Calculated properties

formula, symmetry, method, remark, average electron effective mass [m_0]
Hf4TeS3H4Br4, R3m, r2SCAN+D3(BJ), -, 0.73
Fr3KBrCl3, "Amm2, No. 38", r²SCAN, -, 0.38
KNaSrCaBr6, "R3, No. 146", DFT-LDA, -, 0.33
MgHgTeSe, "Pm, No. 6", r²SCAN, -, 0.11
Cd4At7Cl, "P1, No. 1", optPBE-vdW, -, 0.20
Li2HPS4, "P1, No. 1", GGA-PBEsol, doubtful, 1.28
CsKAgSb, Ama2, HISS, -, 0.36
Cd2SnGeP3As, "P1, No. 1", GAM, -, 0.05